AlFe2Ge [Pm-3m], neutral He_i, 32-atom cell, μ_i = μ_i(pure element) / r²SCAN / defect formation energy: 4.66 eV
PbZnCa [P6_3mc] / r2SCAN+SOC / volume: 24.7 Å³/atom